## Co3IrSb4P4 (space group P1, triclinic)
DFT-HSE06 results
volume: 16.5 Å3/atom

## Nb2MoCN2 (space group P3m1, trigonal), lead at the niobium position (Pb_Nb) (next to 3 C and 3 N), on 1 of 8 sublattice sites
DFT-PBEsol results
electronic density of states near the Fermi level (within about 0.4 eV): 0.201 states/eV per atom

## La3Cu2Zn7 (space group C2/m), (100) surface, 13.2 Å film
MACE-MPA-0 (machine-learned potential) results
surface energy γ: 0.90 J/m^2

## CaLa2Te3 (space group P-3m1, trigonal), (10-10)-oriented surface, film thickness 3.9 Å
DFT (LDA) results
remark: doubtful: it includes the strain energy of another functional's geometry
surface energy γ: 0.99 J/m^2

## Be2Zn4TeSe5 (space group Cm)
DFT-HSE06 results
Voigt–Reuss–Hill shear modulus: 32.36 GPa
polycrystalline Young's modulus (Hill): 82.93 GPa
E_mix (ref. BeZn2Te3 and BeZn2Se3, both P3m1): 32.60 meV per atom
Poisson's ratio νH in the Hill approximation: 0.281
longitudinal acoustic velocity (polycrystalline average): 4.598 km/s
shear sound speed (polycrystalline): 2.536 km/s

## Ta (space group Im-3m, cubic), (311)-oriented surface, film thickness 3.5 Å
DFT-r2SCAN results
vacuum work function: 4.01 eV
observed: Ta (bcc, Im-3m): work function 4.1 eV (average apparent electron work function)

## low cristobalite (SiO2), carbon at the oxygen position (C_O), 3.12% C doping
DFT (LDA) results
net spin magnetization integrated over the cell: 2 μ_B
maximum site-projected spin moment: 1.657 μ_B

## Pt5PdCu6 (space group P2/m, monoclinic), (001)-oriented surface, film thickness 19.5 Å
DFT-PBEsol results
electronic density of states near the Fermi level (within about 0.2 eV): 1.009 states/eV per atom